First-principles data

VMnTl<sub>2</sub>Cl<sub>6</sub> in R-3 | r2SCAN+U | mean atomic volume 25.0 Å^3/atom